DFT results

Compound & Space group & Case & Theory & Remark & Result \\
\hline
monoclinic Mg₂Nb₂O₇ & No. 12 & - & HSE06 & - & volume 13.5 Å³ per atom \\
monoclinic Be₂HgZnTe₂Se₂ & No. 8 & - & r2SCAN & - & volume 24.2 Å³ per atom \\
monoclinic Ca₂NiWO₆ (010) & No. 14 & t_film = 11.0 Å & r²SCAN+rVV10 & - & ionization potential 5.42 eV \\
BeCd3S2Te2 & R3m & - & PBEsol & - & energy of formation -0.49 eV per atom \\
hexagonal TaPd₃ (101̄0) & No. 194 & t_film = 14.2 Å & HSE03 & doubtful: it includes the strain energy of another functional's geometry & surface energy 1.74 J/m² \\
monoclinic Ga₂SSeTe & No. 8 & phosphorus-on-sulfur substitution (PS), 1 out of 6 & PBEsol & - & substitution energy 1.23 eV \\
tetragonal germanium phosphide (110) & - & t_film = 7.5 Å & r²SCAN+D3(BJ) & - & work function 4.66 eV \\
orthorhombic ordered Ge₂.₅Si₄.₅C & No. 25 & neutral germanium-site vacancy (VGe) (next to 2 C and 2 Si), 32-atom host supercell & PBEsol & - & density of states within about 0.4 eV of the Fermi level 0.149 states/eV per atom \\
Na2TlFeO4 & P2/m & Hf substituting for Tl, 1 in 4 & r2SCAN & - & lattice constant a 5.533 Å; lattice constant b 3.203 Å; lattice constant c 5.701 Å; mean distance from the doped site to its 6 nearest neighbours 2.104 Å \\
In6N3PAs2 & P3m1 & - & HSE06 & - & density of states within about 0.4 eV of the Fermi level 0.090 states/eV per atom \\
chalcopyrite copper gallium telluride & No. 122 & bismuth-on-gallium substitution (BiGa), 1 out of 8 & PBEsol & - & substitution energy 1.40 eV \\
SrGeV2O8 & C2/m & (110) surface, 9.2 Å film & HSE06 & - & ionization potential 9.32 eV \\
monoclinic AgCrTiS₄ & No. 3 & tantalum-on-titanium substitution (TaTi) (site 2 of 2), 1 out of 4 & HSE06 & - & computed widest gap near the Fermi level 0.542 eV; computed gap between filled and empty levels 0.000 eV; net spin moment of the cell 11 μB; largest spin moment on one atom 2.987 μB \\
tetragonal HfZrAg (100) & No. 129 & t_film = 7.7 Å & LDA & doubtful: it includes the strain energy of another functional's geometry & surface energy 2.06 J/m² \\
ZrNbSe2Te2 & P2/m & neutral Se vacancy, 24-atom cell & HSE12 & - & density of states within about 0.4 eV of the Fermi level 0.277 states/eV per atom \\
ScCoGe & P-62m & (10-10) surface, 22.0 Å film & HSE12s & - & density of states within about 0.2 eV of the Fermi level 0.320 states/eV per atom \\
monoclinic ordered Si₀.₅Ge₀.₃Sn₀.₂ & No. 8 & - & PBEsol & - & volume 23.3 Å³ per atom \\
Ge6SSeTe4 & P1 & neutral Te vacancy (site 1 of 4), 24-atom cell & HISS & - & computed widest gap near the Fermi level 0.681 eV; computed gap between filled and empty levels 0.681 eV \\
IrRh2Al8 & P1 & neutral Al vacancy (site 6 of 8), 33-atom cell, from the pure elements & r2SCAN & - & defect formation energy 1.35 eV \\
monoclinic Pd₂Au₃Sn₂ (110) & No. 12 & t_film = 9.8 Å & HSE06 & - & density of states within about 0.2 eV of the Fermi level 0.349 states/eV per atom \\
B2 CoAl & Pm-3m & W substituting for Al, 1 in 16 & PBEsol & - & density of states within about 0.4 eV of the Fermi level 0.595 states/eV per atom; spin polarisation near the Fermi level 16.06 %; net spin moment of the cell 2.992 μB; largest spin moment on one atom 0.231 μB \\
rhombohedral Zr₃N₄ (zirconium(IV) nitride) & No. 166 & (112̄0) slab, t_film = 3.4 Å & PBEsol & - & electron affinity 3.11 eV \\
HfTa2NbN4 & P3m1 & neutral Ta vacancy (site 2 of 2), 32-atom cell & r2SCAN & - & mean outward shift of the defect site's first shell of neighbours 0.058 Å; largest shift of a host atom 0.087 Å \\
rhombohedral Sc₄RhAu₂Ag & No. 166 & - & SevenNet-0 (machine-learned potential) & - & shear modulus (Hill average) 11.30 GPa; Young's modulus (Hill average) 32.60 GPa; elastic constant C11 120.7 GPa; elastic constant C12 91.36 GPa; elastic constant C13 81.12 GPa; elastic constant C33 104.2 GPa \\
SrTl₃ & - & (111) thin film, around 8 Å in thickness & PBEsol & - & work function 3.29 eV \\
triclinic CoPtSe₄ & No. 1 & - & SOGGA & doubtful: it includes the strain energy of another functional's geometry & energy of formation -0.37 eV per atom \\
monoclinic AgVF₆ & No. 12 & - & PBEsol & - & shortest distance between two atoms 1.790 Å \\
tetragonal Ca₂Ru₂O₇ & No. 141 & selenium-on-ruthenium substitution (SeRu), 1 out of 8 & HSE06 & doubtful: the run may have ended in a false, metastable or unconverged electronic or spin state & substitution energy 0.05 eV \\
cubic HfRhCoGa & No. 216 & - & PBEsol & - & net moment 0.21 μB per atom \\
rhombohedral Ni₂CuAl & No. 166 & silicon-on-aluminum substitution (SiAl), 12.5% Si doping & PBEsol & - & density of states within about 0.4 eV of the Fermi level 1.061 states/eV per atom \\
MoWS3 & Pm & - & SevenNet-l3i5 (machine-learned potential) & - & bulk modulus 95 GPa \\
rhombohedral Hf₃ZrO & No. 166 & tin-on-zirconium substitution (SnZr), 1 out of 7 & r²SCAN+SOC & - & density of states within about 0.4 eV of the Fermi level 0.673 states/eV per atom \\